At the GGA-PBE level, the orthorhombic Ge2N2O(010) surface (Cmc2_1) (8.7 Å thick) shows an E_vac − E_CBM of 4.67 eV.

At the PBE+D3(BJ) level, the wurtzite zinc telluride(11-20) surface (P6_3mc) (6.4 Å thick) shows an E_vac − E_CBM of 3.25 eV. Measurements on ZnTe (F-43m) find an electron affinity of 3.5 eV (approximate value).

According to GGA-PBE, the triclinic HfWO4(100) surface (P-1) (5.0 Å thick) has an E_vac − E_CBM of 3.10 eV.

At the LDA level, a sheet of SnSO4 (Pnma) (1 layer) shows an E_vac − E_CBM of 4.09 eV.

According to GGA-PBEsol, the (101) surface of Ca4SiGe (P4/mmm) (4.1 Å film) has an E_vac − E_CBM of 2.20 eV.

At the r²SCAN+D3(BJ)-ATM level, the tetragonal InGaAl2N4(100) surface (I-4) (11.4 Å thick) shows an E_vac − E_CBM of 4.42 eV.

According to HSE06, the (10-10) surface of wurtzite InN (P63mc) (12.2 Å film) has an E_vac − E_CBM of 4.65 eV. Measurements on InN (P63mc) find an electron affinity of 5.8 eV (approximate value).

At the optB88-vdW level, a 2D form of monoclinic NbS2Cl2 (C2/m) (layer number N = 1) shows an E_vac − E_CBM of 4.18 eV.

According to GGA-PBE, the tetragonal SnSiO4(110) surface (I4_1/amd) (11.6 Å thick) has an E_vac − E_CBM of 6.13 eV.

According to GGA-PBEsol, the rhombohedral In4GaAs5(11-20) surface (R3m) (4.2 Å thick) has an E_vac − E_CBM of 3.65 eV.

At the PW91 level, the (001) surface of AgReO4 (I41/a) (14.5 Å film) shows an E_vac − E_CBM of 4.97 eV.

According to r²SCAN+D3(BJ), the monoclinic SnGeSiN4(010) surface (P2_1/m) (4.7 Å thick) has an E_vac − E_CBM of 5.64 eV.

According to GGA-PBEsol, the tetragonal PbSnSe2(100) surface (P4/nmm) (4.3 Å thick) has an E_vac − E_CBM of 3.38 eV.

At the GGA-PBEsol level, the tetragonal BeZnSnGeP4(100) surface (I-4) (10.8 Å thick) shows an E_vac − E_CBM of 4.83 eV.

At the GGA-PBE level, the rhombohedral zinc tin nitride(11-20) surface (R3m) (3.4 Å thick) shows an E_vac − E_CBM of 4.52 eV.

According to PBE0@PBE, the (100) surface of CdZnF4 (Cmmm) (13.9 Å film) has an E_vac − E_CBM of 5.02 eV.

According to LDA, a 2D form of monoclinic PbGeBr2I2 (P2/m) (layer number N = 1) has an E_vac − E_CBM of 4.38 eV.

At the PBE+D3(BJ) level, the hexagonal lithium chloride(11-20) surface (P6_3mc) (7.9 Å thick) shows an E_vac − E_CBM of 1.74 eV.

At the GGA-PBEsol level, the monoclinic dialuminum triselenide(010) surface (Cc) (6.7 Å thick) shows an E_vac − E_CBM of 3.90 eV.

At the HSE06@PBE level, the (010) surface of Ge2BiSbTe5 (Cm) (12.3 Å film) (remark: doubtful: differences from other cells or methods may come from unequal k-meshes, smearings or other settings) shows an E_vac − E_CBM of 3.85 eV.

At the PBE0@PBE level, the phase III nitrate of potash(11-20) surface (8.3 Å thick) shows an E_vac − E_CBM of 1.88 eV.

According to r²SCAN, the tetragonal bismuth oxyselenide(101) surface (I4/mmm) (7.4 Å thick) has an E_vac − E_CBM of 2.76 eV.

At the WC level, the alpha-LiSiNO(100) surface (13.0 Å thick) shows an E_vac − E_CBM of 2.40 eV.

According to WC, the orthorhombic MgZn2Te3(100) surface (Imm2) (10.9 Å thick) has an E_vac − E_CBM of 3.45 eV.